According to r2SCAN, InP (space group F-43m) (in shear on (110) along [1-10], other stresses relaxed) has a d(In–P) of the most stretched bond at shear strain γ = 0% of 2.558 angstrom, a d(In–P) of the most stretched bond at shear strain γ = 1.4% of 2.558 angstrom, a d(In–P) of the most stretched bond at shear strain γ = 3.5% of 2.558 angstrom, a d(In–P) of the most stretched bond at shear strain γ = 7% of 2.559 angstrom, a d(In–P) of the most stretched bond at shear strain γ = 10.5% of 2.561 angstrom and a d(In–P) of the most stretched bond at shear strain γ = 14% of 2.564 angstrom.